| crystal | symmetry | system | method | remark | result |
|---|---|---|---|---|---|
| amorphous In-Ga-O with In:Ga = 1:5 | - | O atom (bonded to 1 In and 2 Ga; 3.23 Å from the defect) at interstitial H (charge -1; as a hydroxyl; nearest metals Ga at 2.6 Å, Ga at 2.6 Å, Ga at 2.8 Å, Ga at 2.8 Å and In at 3.0 Å) | r2SCAN meta-GGA | such values missed their lab check; a learned potential made the glass; the structure isn't a minimum in HSE06; metals trap two of the electrons, and in HSE06 such forms are almost never as stable as charge +1; includes a lasting rearrangement of the glass | quadrupole coupling C_Q of ¹⁷O 2.04 MHz; field-gradient asymmetry η 0.05 |
| Ni2Al3 | P-3m1 | W migration by the vacancy mechanism, on Al's site, paired with a vacancy of Al | RPBE on r²SCAN geometries | not checked against measurements | solute-vacancy binding energy (positive if they attract) 0.08 eV |